First-principles data

* (In, P) co-doped anatase TiO<sub>2</sub> (1 In_Ti + 1 P_Ti in 8 f.u.), minimum-energy configuration among those tried, stress σ = 0, SG Cm, ideal anatase axes a ≤ b: LDA (remark: not checked against measurements) a 3.605 Å, cell length b 3.733 Å, c-axis length 9.951 Å, volume per f.u. 33.47 Å^3, maximum deviation of the cell angles from 90° 0.2 deg
* Ru(0001) slab with an ordered (2×2) overlayer of O adatoms in threefold hcp positions (¼ monolayer), Si atom (bonded to 3 H and Cl) of intact adsorbed SiH3Cl, adsorbed at a surface density of 0.99 × 10¹⁴ per cm²: r2SCAN ΔSCF on r2SCAN+rVV10 geometries (remark: not checked against measurements; at best metastable, as a reacted form is lower) Si 2p3/2 binding energy shift relative to Si bonded to 3 H and Cl in gas-phase SiH<sub>3</sub>Cl, with the work function of the adsorbate-free surface added -1.44 eV, initial-state part of the Si 2p3/2 shift (relative to Si bonded to 3 H and Cl in gaseous SiH3Cl, after adding the adsorbate-free surface's work function) 0.95 eV, final-state (screening) part of the Si 2p3/2 shift (relative to Si bonded to 3 H and Cl in gaseous SiH3Cl, after adding the adsorbate-free surface's work function) -2.39 eV
* amorphous HfO<sub>2</sub> surface with OH at an areal density of 6.7 nm⁻², C atom (bonded to H, O and 2 C) of intact adsorbed AlMe2(OiPr), adsorbed at a surface density of 0.84 × 10¹⁴ per cm²: PBEsol ΔSCF on r2SCAN+rVV10 geometries (remark: not checked against measurements; one small patch, and a learned potential made the glass) ΔBE(C 1s) vs. C bonded to H, O and 2 C in AlMe2(OiPr)(g) -1.19 eV
* the reaction H2O* + I* → HI* + OH* on Ni/Si-terminated NiSi(111): harmonic transition-state theory on r2SCAN+rVV10//rev-vdW-DF2 (remark: the same calculation in rev-vdW-DF2 missed its lab check on barriers) lg(k<sub>f</sub>/s⁻¹) at 200 °C, site-normalised, unit coverages 5.9, lg(k<sub>f</sub>/s⁻¹) at 300 °C, site-normalised, unit coverages 7.0, lg(k<sub>f</sub>/s⁻¹) at 400 °C, site-normalised, unit coverages 7.8, log10 of the reverse rate coefficient in s⁻¹ per surface site at 300 °C, for unit coverages of the reacting species 10.6
* Si-I, Tc<sub>Si</sub> center, charge +1, spin 1, about Td symmetry, nucleus: Tc with 4 Si at 2.41 to 2.42 Å, part of the defect and with the most spin: HSE (remark: transition-metal guests' couplings missed their lab check; not fully relaxed; the orbital term is left out, and may be large) isotropic ⁹⁹Tc hyperfine coupling a -154 MHz, axial ⁹⁹Tc hyperfine coupling b (A∥ = a + 2b) 0.00 MHz
* clean W(110), reaction Mo(CO)6 → Mo(CO)5* + CO* (dissociative adsorption), surface cell area 1.13 nm²: r2SCAN+rVV10 ZPE shift of the forward reaction barrier, from the adsorbed state -0.02 eV, ZPE correction to the transition state energy, referenced to the separated reactants -0.12 eV, zero-point vibrational contribution to ΔE<sub>ads</sub> in the pre-reaction state -0.10 eV, zero-point energy correction to the reaction energy from the separated reactants to the product -0.09 eV
* a-SiO<sub>2</sub> slab with 4.1 surface OH per nm², reaction O-H* + Si2Cl6 → O-Si(SiCl3)Cl2* + HCl at a full inhibitor layer of (dimethylamino)trimethylsilane (bound by SiMe3(NMe2) + H* → SiC3H9* + C2H7N; 2.8 per nm²), 1.45 nm² surface unit cell: r2SCAN+rVV10 (remark: one patch of a glass that a learned potential made; the slab has a lower form) reacting H···Cl separation at the transition state 1.64 Å, reacting Si···O separation at the transition state 1.78 Å, reacting O···H separation at the transition state 1.12 Å, reacting Si···Cl separation at the transition state 2.63 Å
* amorphous InGaZnO<sub>4</sub> (a-InGaZnO<sub>4</sub>), O atom (bonded to 1 In, 1 Ga and 2 Zn; 2.55 Å from the defect) at an O vacancy (charge +2; the missing O was bonded to 2 In and 2 Zn; nearest metals Zn at 2.0 Å, In at 2.2 Å, In at 2.5 Å, Zn at 2.6 Å and Ga at 3.1 Å): r²SCAN (remark: not checked against measurements; a learned potential made the glass; includes a lasting rearrangement of the glass; without the cell's charged background, about 0.2 eV higher per unit of positive charge; with the core hole its sign may differ) O 1s binding energy shift without final-state effects, relative to the O average in the defect-free film 0.98 eV, initial-state O 1s core-level binding energy shift relative to the same atom in the defect-free structure 0.31 eV
* clean GaN (11-20), reaction Mg(C5H5)2(g) → MgC5H5* + C5H5* (dissociative adsorption; MgC5H5 goes to the Ga atom and C5H5 to the N atom) at two bonded surface atoms (bare Ga and bare N), surface cell area 1.14 nm²: ωB97M-V//r2SCAN+rVV10 (remark: not checked against measurements; one fragment hasn't reached its own site) reaction energy from separated reactants to product -1.46 eV
* reaction Ta((CH3)3CN)(N(CH3)2)(NH2)* → Ta((CH3)3CN)(N(CH3)2)(NH)* + H* on N-terminated ε-TaN(10-11): rev-vdW-DF2 (remark: this method missed its lab check) intrinsic activation energy of the surface step, from the adsorbed reactant 0.91 eV
* bare Cu(111), reaction [C6H6N]* + RuCp2 → C5H5* + [C6H6N]Ru(C5H5) (RuCp2 = bis(cyclopentadienyl)ruthenium) at a full inhibitor layer of aniline (bound by aniline → C6H6N* + ½ H2; 5.4 per nm²), 1.48 nm² cell, gas at 10 Pa: transition-state theory on rev-vdW-DF2//r2SCAN+rVV10 (remark: not checked against measurements; a higher saddle may lie on the way; a surface atom is drawn up, over an unknown barrier; an inhibitor lifts off the surface, over an unknown barrier; from a constrained structure, not a true saddle; includes a rearrangement of the surface; the products lie above the transition state; the top may be a constrained point on the way into the layer; with estimated vibrations) log k (base 10, k in s⁻¹) for the surface reaction from the adsorbed state at 250 °C -19.0
* amorphous Si<sub>2</sub>N<sub>2</sub>O with surface coverages of 1.7 nm⁻² for NH<sub>2</sub>, 3.4 nm⁻² for OH and 3.4 nm⁻² for NH, reaction N-H* + BCl3 → N-BCl2* + HCl, 1.18 nm² surface unit cell: r2SCAN+rVV10 (remark: this method missed its lab check on barriers; includes a surface proton's move; its edge-sharing tetrahedra may be unusually reactive; one patch of a glass that a learned potential made; the slab has a lower form) surface reaction barrier starting from the adsorbed state 0.73 eV
* Al (Fm-3m), B step (close-packed, with a triangular microfacet) on the (111) surface, unreconstructed, one layer high: LDA on rescaled PBEsol geometries (remark: the same calculation in r2SCAN+rVV10 missed its lab check; not converged with the slab's thickness or the k-mesh; not resolved from 1) ratio of step energies (this one's per length to that of the A step (close-packed, with a square microfacet)) 1.04
* the gas-phase reaction Hf(NEt2)(OMe)3 → Hf(NEt2)(OMe)2 + OMe: CCSD(T)//PBE0-D3(BJ) (remark: not checked against measurements) bond dissociation enthalpy at 298 K 497.4 kJ mol⁻¹
* monoclinic ZrO<sub>2</sub> (P2<sub>1</sub>/c), H<sub>i</sub>–V<sub>O</sub> center, charge +1, on the O site with 3 Zr at 2.05 to 2.16 Å, atom: O with 4 Zr at 2.14 to 2.33 Å, 2.4 Å from the defect: r²SCAN (remark: the H fills the vacancy) QTAIM atomic charge of O in the ground state -1.36 e, shift in the QTAIM atomic charge of O from its value in the defect-free crystal 0.00 e
* Ru atom inserted into amorphous LaAlO<sub>3</sub>, charge state 0, averaged over the lowest-energy site in each cell: r²SCAN (remark: this method missed its lab check; a learned potential made the glass) d<sub>min</sub>(Ru–X), X = any neighbouring atom 2.10 Å
* Ir(CH<sub>3</sub>C(O)CC(CH<sub>3</sub>)O)(C<sub>2</sub>H<sub>4</sub>)<sub>2</sub>(a) → Ir(C<sub>2</sub>H<sub>4</sub>)<sub>2</sub>(a) + CH<sub>3</sub>C(O)CC(CH<sub>3</sub>)O(a) on iridium (111): optB88-vdW//rev-vdW-DF2 (remark: this method puts whole depositions too far uphill) reaction energy E<sub>rxn</sub>, non-interacting separate adsorbates -0.44 eV
* the gas-phase dissociative electron attachment e⁻ + BF2(NH2) → BF(NH2) + F⁻: PBE0-D3(BJ)//ωB97X-D3(BJ) (remark: not checked against measurements) thermochemical onset at 0 K 3.88 eV
* single gas-phase pair of neutral K and Sn atoms, positive sign corresponds to δ+ on Sn, lowest electronic state obtained: scalar-relativistic r2SCAN dipole moment at a separation of 0.6 Å -2.62 D, dipole moment at a separation of 0.7 Å -2.16 D, dipole moment at a separation of 0.8 Å -1.71 D, dipole moment at a separation of 0.9 Å -2.04 D, dipole moment at a separation of 1 Å -4.95 D, dipole moment at a separation of 1.1 Å -5.81 D
* SiI<sub>2</sub>* on the Ni-terminated δ-Ni<sub>2</sub>Si(100) surface (axes b < a < c): detailed balance with unit sticking on optB88-vdW//rev-vdW-DF2 (remark: the same calculation in rev-vdW-DF2 missed its lab check on binding energies; a bond is so stretched that an adsorbate may be little more than its pieces) log10 of the desorption rate constant in s⁻¹ at 200 °C -19.1, log10 of the desorption rate constant in s⁻¹ at 300 °C -12.8, log10 of the desorption rate constant in s⁻¹ at 400 °C -8.4
* wurtzite AlN:Zr with 6.25% cation-site substitution and 2.08% of cation sites vacant for charge compensation, zero stress, single Al<sub>44</sub>Zr<sub>3</sub>N<sub>48</sub> SQS, homogeneous polarization switching via the nonpolar h-BN-like phase: LDA (remark: the same calculation in r2SCAN+rVV10 missed its lab check; real films switch at far lower fields) intrinsic coercive field from the maximum slope of the switching path, forward 20.2 MV/cm, intrinsic coercive field from max. dE/dP along the path, backward switching 20.2 MV/cm
* gaseous As, name: arsenic atom: ωB97M-V//ωB97X-D3(BJ) (remark: not checked against measurements; an atom's spin-orbit lowering may be too small) adiabatic IP 9.61 eV
* Cu at an Ta site in a-Ta<sub>50</sub>N<sub>32</sub>O<sub>18</sub>, averaged over the different sites: r²SCAN (remark: not checked against measurements; a learned potential made the glass) substitution energy relative to bulk Cu and bulk Ta 0.99 eV
* gaseous CoCl2(SMe2): PBE0-D3(BJ) Co-Cl internuclear separation (center-ligand) 2.151 Å, Co-S internuclear separation (center-ligand) 2.370 Å, q(Co) of the central atom, IAO 1.13 e, central-atom Co charge from Bader charge analysis 1.11 e